{"formula": "CrPSe₃S", "sg": "C2/m", "case": "at 300 K", "xc": "r2SCAN+rVV10", "median group velocity of heat-carrying phonons along the direction of lowest thermal conductivity [km s⁻¹]": 1.2, "κ-weighted median phonon lifetime for transport along the least conductive direction [ps]": 43}
{"formula": "V₂Cs₃Br₉", "sg": "P6₃/mmc", "xc": "r2SCAN+U+rVV10", "magnetization [T]": 0.10}
{"formula": "K4CaNp3O12", "sg": "Im-3m", "case": "at 300 K", "xc": "DFT (r2SCAN)", "phonon frequency at which cumulative κ_lat reaches 50% of the total [cm^-1]": 71, "phonon frequency at which cumulative κ_lat reaches 90% of the total [cm^-1]": 408}
{"formula": "V₃FeZn₂O₈", "sg": "R3̄m", "xc": "hybrid DFT (HSE06)", "high-frequency dielectric constant ε∞": 4.76, "index of refraction": 2.18, "birefringence": 0.010, "normal-incidence reflectivity from ε∞": 0.138, "αel [Å³ per formula unit]": 19.8}
{"formula": "Y₃ONS₂", "sg": "C2/m", "case": "holes", "xc": "r2SCAN + SOC", "maximum PF/τ at room temperature [×10¹⁰ W/(m K² s)]": 6.9, "maximum PF/τ at 600 K [×10¹⁰ W/(m K² s)]": 17, "maximum PF/τ at 900 K [×10¹⁰ W/(m K² s)]": 23}
{"formula": "Ag₅LaBa₂Se₆", "sg": "C2/m", "case": "electron carriers", "xc": "HSE06 + SOC", "maximum PF/τ at room temperature [×10¹⁰ W/(m K² s)]": 5.3, "maximum PF/τ at 600 K [×10¹⁰ W/(m K² s)]": 11, "maximum PF/τ at 900 K [×10¹⁰ W/(m K² s)]": 18}
{"formula": "GaPdNd", "sg": "Pnma", "xc": "DFT (r2SCAN)", "ωp [eV]": 3.3, "rms Fermi velocity [×10⁶ m/s]": 0.38, "Allen–Dynes logarithmically averaged phonon energy [meV]": 8.7, "λ-weighted rms phonon frequency √⟨ω²⟩ [meV]": 11, "EPC constant λ × second moment of the phonon energy ⟨ω²⟩ [meV²]": 80, "phonon energy at which the cumulative electron-phonon coupling λ(ω) reaches half its total [meV]": 9.2}
{"formula": "Mg(AsF6)2", "sg": "P-1", "case": "holes", "xc": "HSE06 + SOC", "remark": "The holes are so heavy that they may hop rather than move in bands, which the calculation assumes", "thermopower S with 1e+18 carriers/cm³ at 600 K [μV/K]": 918, "thermopower S with 1e+19 carriers/cm³ at 600 K [μV/K]": 719, "thermopower S with 1e+20 carriers/cm³ at 600 K [μV/K]": 521, "thermopower S with 1e+21 carriers/cm³ at 600 K [μV/K]": 323}
{"formula": "ZnTa2O6", "sg": "P321", "case": "at 300 K", "xc": "DFT (r2SCAN)", "lattice contribution to the thermal conductivity along a within one grain of size 100 nm [W m-1 K-1]": 3.0, "κL along b in a single 100 nm grain [W m-1 K-1]": 3.0, "intragranular κ_lat along the c axis (grain size 100 nm) [W m-1 K-1]": 4.0}
{"formula": "SrB₂O₄", "sg": "Pbcn", "xc": "DFT (r2SCAN)", "frequency of the highest phonon mode [cm^-1]": 1587, "centroid of the phonon DOS [cm^-1]": 574, "Debye temperature from the mean phonon frequency [K]": 1101, "largest frequency gap in the phonon band structure [cm^-1]": 74, "zero-point vibrational energy (ZPVE) [meV per atom]": 106.7, "isochoric specific heat capacity (298 K) [kJ/(kg K)]": 0.606}
{"formula": "Ti₃TeO₈", "sg": "P1", "xc": "DFT (r2SCAN)", "remark": "signs depend on the cell's orientation", "d33 coefficient for second-harmonic generation [pm/V]": 0.71, "d11 coefficient for second-harmonic generation [pm/V]": 0.57, "d16 coefficient for second-harmonic generation [pm/V]": 0.38, "d12 coefficient for second-harmonic generation [pm/V]": 0.15}
{"formula": "RuPrBa₂O₆", "sg": "C2/m", "xc": "r2SCAN and HSE06", "strongest IR peak position [cm^-1]": 506, "IIR of the strongest band [km/mol]": 2663, "total infrared absorption intensity [km/mol]": 13655, "frequency of the highest polar LO mode [cm^-1]": 706}
{"formula": "RhIn₂S₄", "sg": "Imma", "case": "at 300 K", "xc": "DFT (r2SCAN)", "remark": "metallic, and in good metals electrons carry most of the heat; the lattice part leaves out scattering by electrons, so may be too high", "lattice contribution to the thermal conductivity along a within one grain of size 100 nm [W m-1 K-1]": 2.3, "κL along b in a single 100 nm grain [W m-1 K-1]": 2.4, "intragranular κ_lat along the c axis (grain size 100 nm) [W m-1 K-1]": 1.9}
{"formula": "CaBaTe₄", "sg": "P4/nbm", "case": "at 300 K", "xc": "r2SCAN+rVV10", "lattice contribution to the thermal conductivity along a within one grain of size 100 nm [W m-1 K-1]": 1.2, "κL along b in a single 100 nm grain [W m-1 K-1]": 1.2, "intragranular κ_lat along the c axis (grain size 100 nm) [W m-1 K-1]": 0.85}
{"formula": "rock-salt HfC", "case": "holes", "xc": "r2SCAN + SOC", "remark": "The undoped crystal's own electrons and holes change the coefficient by 10 μV/K or more up to 10²¹ per cm³ at 300 K, up to 10²¹ at 600 K and up to 10²¹ at 900 K, and the second set's often at heavier doping and lower temperature too. Those values, of which some even have their sign reversed, hang on the overlap, and on giving electrons and holes the same relaxation time. r2SCAN can close a real gap. HSE06 gives these bands no gap", "thermopower S with 1e+18 carriers/cm³ at 600 K [μV/K]": -19, "thermopower S with 1e+19 carriers/cm³ at 600 K [μV/K]": -19, "thermopower S with 1e+20 carriers/cm³ at 600 K [μV/K]": -19, "thermopower S with 1e+21 carriers/cm³ at 600 K [μV/K]": -11}
{"formula": "Pm2O3", "sg": "P-3m1", "xc": "DFT (r2SCAN)", "first-neighbor distance r(Pm–O) [Å]": 2.29}
{"formula": "PtBaSi", "sg": "P2₁3", "case": "holes", "xc": "r2SCAN + SOC", "remark": "The undoped crystal's own electrons and holes change the coefficient by 10 μV/K or more up to 10²¹ per cm³ at 300 K, up to 10²¹ at 600 K and up to 10²¹ at 900 K, and the second set's often at heavier doping and lower temperature too. Those values hang on the overlap, and on giving electrons and holes the same relaxation time. HSE06 gives these bands no gap", "thermopower S with 1e+18 carriers/cm³ at 900 K [μV/K]": 14, "thermopower S with 1e+19 carriers/cm³ at 900 K [μV/K]": 14, "thermopower S with 1e+20 carriers/cm³ at 900 K [μV/K]": 15, "thermopower S with 1e+21 carriers/cm³ at 900 K [μV/K]": 18}
{"formula": "FeOF", "sg": "Pnma", "case": "at 300 K", "xc": "r2SCAN+U", "third- to second-order force ratio F3/F2 in percent at classical thermal displacements": 17, "100 × τ_4ph⁻¹/τ_total⁻¹ for heat-carrying modes": 8, "percentage contribution of tunneling to thermal conductivity": 6}
{"formula": "Al₂AuCuTe₄", "sg": "I4̄", "xc": "DFT (r2SCAN)", "NLO coefficient d_powder [pm/V]": 52.1, "maximum second-order NLO coefficient d for co-polarized fundamental and SH waves [pm/V]": 71.1, "Miller's delta [pm/V]": 0.089}
{"formula": "AuCu₂AsSe₄", "sg": "I4̄2m", "case": "electron carriers", "xc": "r2SCAN + SOC", "remark": "The undoped crystal's own electrons and holes change the coefficient by 10 μV/K or more up to 10²⁰ per cm³ at 300 K, up to 10²¹ at 600 K and up to 10²¹ at 900 K, and the second set's often at heavier doping and lower temperature too. Those values, of which some even have their sign reversed, hang on the overlap, and on giving electrons and holes the same relaxation time. r2SCAN can close a real gap", "thermopower S with 1e+18 carriers/cm³ at 600 K [μV/K]": 36, "thermopower S with 1e+19 carriers/cm³ at 600 K [μV/K]": 35, "thermopower S with 1e+20 carriers/cm³ at 600 K [μV/K]": 29, "thermopower S with 1e+21 carriers/cm³ at 600 K [μV/K]": -31}
{"formula": "ZnAgPO₄", "sg": "P2₁/c", "case": "holes", "xc": "r2SCAN + SOC", "remark": "The holes are so heavy that they may hop rather than move in bands, which the calculation assumes", "maximum PF/τ at room temperature [×10¹⁰ W/(m K² s)]": 11, "maximum PF/τ at 600 K [×10¹⁰ W/(m K² s)]": 13, "maximum PF/τ at 900 K [×10¹⁰ W/(m K² s)]": 13}
{"formula": "ZnMg₄O₅", "sg": "C2/m", "case": "electron carriers", "xc": "HSE06 + SOC", "maximum PF/τ at room temperature [×10¹⁰ W/(m K² s)]": 2.4, "maximum PF/τ at 600 K [×10¹⁰ W/(m K² s)]": 6.8, "maximum PF/τ at 900 K [×10¹⁰ W/(m K² s)]": 12}
{"formula": "ThB₄O₈", "sg": "C2/c", "xc": "DFT (r2SCAN)", "strongest IR peak position [cm^-1]": 914, "IIR of the strongest band [km/mol]": 2674, "total infrared absorption intensity [km/mol]": 14120, "frequency of the highest polar LO mode [cm^-1]": 1273}
{"formula": "TiPtO₄", "sg": "I4₁md", "xc": "r2SCAN + SOC", "remark": "The undoped crystal's own electrons and holes change the coefficient by 10 μV/K or more up to 10¹⁹ per cm³ at 900 K, and the second set's often at heavier doping and lower temperature too. Those values hang on the gap, and on giving electrons and holes the same relaxation time. r2SCAN usually makes a gap too narrow. HSE06 gives these bands a gap of 2.34 eV", "intrinsic a-axis conductivity per unit relaxation time (σa/τ) at T = 600 K [×10¹⁸ per Ω m s]": 0.00038, "intrinsic a-axis conductivity per unit relaxation time (σa/τ) at T = 900 K [×10¹⁸ per Ω m s]": 0.018, "ratio of c-axis electrical conductivity to relaxation time at 600 K without doping [×10¹⁸ per Ω m s]": 0.00047, "ratio of c-axis electrical conductivity to relaxation time at 900 K without doping [×10¹⁸ per Ω m s]": 0.023}